Calculated properties

Within DFT (r2SCAN), a neutral Y interstitial in Y8CN3 [R-3m] (48-atom cell) (remark: doubtful: the result may have an error that comes from the set-up or the analysis) is found to have a largest shift of a host atom of 2.277 Å.
A neutral Hf interstitial in La2HfRh4Ge3 [P-4m2] (30-atom cell) was studied in DFT (r2SCAN), where its largest shift of a host atom equals 1.324 Å.
A neutral native La interstitial in LaRhGa₅ [P4/mmm] (28-atom cell) was studied in DFT (r2SCAN), where its largest shift of a host atom equals 0.870 Å.
Within DFT (r2SCAN), a neutral interstitial H atom in SrCr₂As₂ [I4/mmm] (25-atom cell) (remark: not the ground state) is found to have a largest shift of a host atom of 0.267 Å.
A neutral O interstitial in Ba4Sn2Bi5 [P-1] (33-atom cell) was studied in DFT-PBEsol, where its largest shift of a host atom equals 0.506 Å.
Within DFT (r2SCAN), a neutral interstitial B atom in Ca₃YAl₈ [P3m1] (36-atom cell) is found to have a largest shift of a host atom of 0.749 Å.
Within DFT-PBEsol, a neutral native Br interstitial in CsGeBrI₂ [P1] (30-atom cell) is found to have a largest shift of a host atom of 1.606 Å.
A neutral interstitial O atom in Ta₁₅Ru [Pm-3m] (32-atom cell) was studied in DFT (r2SCAN), where its largest shift of a host atom equals 0.350 Å.
Within DFT (r2SCAN), a neutral interstitial H atom in Ca₆LaTe₈ [I4/mmm] (30-atom cell) is found to have a largest shift of a host atom of 0.138 Å.
Within DFT (r2SCAN), the neutral O vacancy (site 5 of 5) in NiSe₂V₂O₁₀ [P-1] (30-atom cell) is found to have a largest shift of a host atom of 0.372 Å.
Within DFT (r2SCAN), the neutral Co vacancy in Co₂In₃ [P-3m1] (30-atom cell) (remark: doubtful: the cells may differ in a second way, such as a distortion that only some of them made, so their differences needn't come from the stated change) is found to have a largest shift of a host atom of 0.150 Å.
A neutral interstitial Li atom in Cd₂Zn₄S₅Se [Cm] (36-atom cell) was studied in DFT (r2SCAN), where its largest shift of a host atom equals 0.119 Å.
A neutral native Si interstitial in La₂CoSi [R3m] (28-atom cell) was studied in DFT (r2SCAN), where its largest shift of a host atom equals 0.154 Å.
A neutral interstitial F atom in Zn₅SSe₃Te [Cm] (30-atom cell) was studied in DFT (r2SCAN), where its largest shift of a host atom equals 0.239 Å.
Within DFT (r2SCAN), a neutral B-on-P antisite (next to 2 B) in Ga3BNP3 [Amm2] (32-atom cell) is found to have a largest shift of a host atom of 0.275 Å.
Within DFT (r2SCAN), a neutral native Ca interstitial in CaPt₃Al₂ [P6/mmm] (36-atom cell) is found to have a largest shift of a host atom of 1.137 Å.